C9H16O5Si2 in C2/c by r²SCAN+rVV10 → electron DOS mass m_de 1.9 m_0, conduction-band effective DOS at 300 K 6.7e+19 cm⁻³, energy distance from the lowest conduction band to the next 0.03 eV, effective hole mass 14 m_0, hole DOS mass m_dh 13 m_0, effective density of states in the valence band at 300 K 1.2e+21 cm⁻³
orthorhombic RbLuZnTe2S in Cmcm by r²SCAN+rVV10 → electron DOS mass m_de 0.50 m_0, conduction-band effective DOS at 300 K 8.9e+18 cm⁻³, energy distance from the lowest conduction band to the next 0.51 eV, effective hole mass 0.43 m_0, hole DOS mass m_dh 1.3 m_0, effective density of states in the valence band at 300 K 3.8e+19 cm⁻³
KSe3 in C2 by r²SCAN+rVV10 → electron DOS mass m_de 1.2 m_0, conduction-band effective DOS at 300 K 3.1e+19 cm⁻³, energy distance from the lowest conduction band to the next 0.48 eV, effective hole mass 0.86 m_0, hole DOS mass m_dh 0.90 m_0, effective density of states in the valence band at 300 K 2.1e+19 cm⁻³
LaBS3 in P21/m by r²SCAN → electron DOS mass m_de 2.1 m_0, conduction-band effective DOS at 300 K 7.4e+19 cm⁻³, energy distance from the lowest conduction band to the next 0.78 eV, effective hole mass 0.64 m_0, hole DOS mass m_dh 1.2 m_0, effective density of states in the valence band at 300 K 3.4e+19 cm⁻³